First-principles data

Compound  Symmetry  System  Method  Remark  Formation energy from the elements [eV atom⁻¹]  measured
In1 N6 Sc4 Y1  P4mm  -  PET-OMat-S (machine-learned potential)  -  -1.5  -
Bi1 O2 Sb1 Te2  Cmmm  -  DFT (PBE)  -  -0.5  -
HgPNI2  Amm2  -  DFT-LDA  -  0.0  -
Ru5Ni3Ag2  Cmmm  -  PET-OMat-S (machine-learned potential)  -  0.5  -
Ba2 C1  R-3m  -  rSCAN  doubtful: it includes the strain energy of another functional's geometry  0.5  -
Al1 Lu2 O6 Sc1  R-3  R-3 order with 36% unlike pairs  MACE-MPA-0 (machine-learned potential)  -  -3.5  -
VSe2  P-3m1  -  MS2  doubtful: it includes the strain energy of another functional's geometry  -0.7  -
MoSi2 (molybdenum disilicide)  Fm-3m  -  BLYP  -  0.5  MoSi2 (I4/mmm): formation enthalpy -31.48 kcal/mol (298 K)
Ba1 S6 Sr1 Zr2  P-6m2  -  revPBE  doubtful: it includes the strain energy of another functional's geometry  -1.6  -
Zr2VRu3Si3  Amm2  -  revTPSS  doubtful: it includes the strain energy of another functional's geometry  -0.8  -
ordered Sn0.875Ge0.125O  Cm  -  DFT-LDA  doubtful: it relaxed to a cell whose proportions differ from the given one's by over 8%  -1.4  -
Ca2 Gd1 O6 Ta1  P2_1/c  -  PBE+U  -  -3.6  -
Au1 In1 Sb2  P3m1  -  DFT (PBE)  doubtful: it includes the strain energy of another functional's geometry  0.1  -
B4 C4 La1 Nd1  P4/m  -  DFT (PBEsol)  -  -0.5  -
NbSbCl  R3m  -  DFT-LDA  -  -0.8  -
Li1 Rh1 Sc2  Fm-3m  -  DFT-LDA  -  -0.6  -
BaO (barium oxide)  P6_3/mmc  -  DFT-LDA  -  -2.8  BaO (NaCl type, Fm-3m): formation enthalpy -553.5 kJ/mol (298 K)
Al1 Ga2 In1 O6  Cm  -  MACE-MPA-0 (machine-learned potential)  -  -2.1  -
Al1 Li2 O4 Rh1  P-3m1  -  SCAN  -  -2.1  -
rock-salt tin antimonide  Fm-3m  -  vdW-DF-C09  -  -0.1  -
NiAs-type aluminum arsenide  -  -  r2SCAN meta-GGA  -  -0.3  AlAs (F-43m): formation enthalpy -27.8 kcal/mol (298 K)
Hf1 S8 Sn1 Zr2  C2/m  -  WC  doubtful: it includes the strain energy of another functional's geometry  -1.2  -
Li2TiMoO6  R3  -  DFT (PBE)  doubtful: it includes the strain energy of another functional's geometry  -2.4  -
HfTi3Si3Ge  Pm  -  DFT (PBE)  -  -0.7  -